First-principles data

| compound | space group | theory | remark | top zone-centre optical mode [cm⁻¹] |
|---|---|---|---|---|
| ZrP2O6F2 | P-3m1 | rVV10 | without LO-TO splitting | 1097 |